DFT results

Task: estimate the DFT-PBEsol result for Ti hopping along the Cu/TiN coincidence interface (Cu(111) ∥ TiN(111), N-terminated) (surface cell ratio 4:3, misorientation 30°, ε1 = -2.4% and ε2 = -2.4% in TiN) (remark: the same calculation in r2SCAN missed its lab check; an idealized interface).
Answer: energy penalty for substitutional occupancy by Ti relative to its most stable state there 0.00 eV and energy of the Ti_Cu–V_Cu pair relative to the most stable Ti state there 0.20 eV